{"compound": "CuSbTe₃", "space_group": "P2₁/m, #11", "method": "r2SCAN+rVV10", "work function W of the 2D sheet [eV]": 4.32, "monolayer thickness excluding van der Waals radii [Å]": 3.31, "bulk interlayer spacing [Å]": 6.05, "minimum interlayer atom–atom distance [Å]": 3.45}
{"compound": "LiB₆C", "space_group": "Amm2, #38", "system": "(010) face, top layer Li, then 2 B", "method": "r²SCAN", "height of occupied surface states above the valence-band maximum (VBM) [eV]": 1.18, "half the trace of the surface stress tensor (tensile positive) [N/m]": -0.8}
{"compound": "AgZn₂AlTe₄", "space_group": "I-42m, #121", "system": "(001) face, top layer a half-occupied layer of Zn, then 2 Te", "method": "r2SCAN+rVV10", "half the trace of the surface stress tensor (tensile positive) [N/m]": 0.1}
{"compound": "LaZn₃As₃", "space_group": "Pnma, #62", "system": "zinc on the lanthanum site", "method": "HSE06", "(0/-) CTL above the VBM [eV]": 0.00, "(0/-) CTL below the CBM [eV]": 0.44}